First-principles data

trigonal TiZrC₂ (P3̄m1); PBEsol+DMFT; largest long-lived d-shell local moment in the paramagnetic state: 0.000 Bohr magnetons; maximum instantaneous local moment of a d shell: 1.491 Bohr magnetons; mass enhancement factor: 1.049
orthorhombic AlSnInSc (Pmmm); GGA-PBEsol; near-Fermi-level density of states (DOS, window half-width ≈ 0.2 eV): 0.444 states/eV per atom; Voigt–Reuss–Hill shear modulus: 25.97 GPa; E_Hill: 69.58 GPa; νH: 0.340; polycrystalline P-wave velocity: 4.193 km s⁻¹; transverse elastic wave velocity in the polycrystal: 2.067 km s⁻¹
monoclinic InB₃As₂SbP (Pm); r²SCAN; density ρ: 4.931 g/cm³; average nearest-neighbor distance: 2.113 Å; unit cell dimension a: 6.350 Å; b lattice parameter: 3.485 Å; unit-cell edge length c: 7.209 Å; angle between the a and c axes of the conventional cell: 108.2 degrees
orthorhombic F (Fmmm), P = 1 GPa; HSE06+D3 (remark: doubtful: two programs disagree under rVV10); volume per atom: 14.3 Å3/atom
orthorhombic Rh₂Ta (Cmmm), under biaxial strain of +1.6% in the (001) plane; r²SCAN; d_max from Ta to its first coordination shell: 3.076 Å; perpendicular strain ε⊥ along the (001) normal: -1.590 %
monoclinic Al₂In₂N₃As (Pm), under biaxial strain of -3% in the (001) plane; BLYP; theoretical band gap: 0.00 eV
rhombohedral AuCa₂O₂Br (R3̄m), under biaxial strain of -3% in the (0001) plane; GGA-PBEsol; static dielectric constant κ: 8.8
rhombohedral ZnHg₃CdS₅ (R3m), P = 1.5 GPa; r2SCAN50; volume per atom: 23.5 Å3/atom
trigonal ZnHgMg₄Te₆ (P3m1); B3LYP; elastic stiffness c33: 65.87 GPa; elastic stiffness c44: 13.11 GPa; νH: 0.309; polycrystalline P-wave velocity: 3.505 km s⁻¹; transverse elastic wave velocity in the polycrystal: 1.842 km s⁻¹; Debye temperature from elastic constants: 188.3 K
cubic YLaIn₄ (F4̄3m); PET-OMAD-S (machine-learned potential); formation energy from the elements: -0.46 eV per atom
cubic HfRb₂Br₆ (Fm3̄m); GGA-PBEsol (remark: doubtful); electron effective mass m*: 1.21 m_e
orthorhombic CuPt₂Nb (Pmmm); HSE; formation energy from the elements: -0.60 eV per atom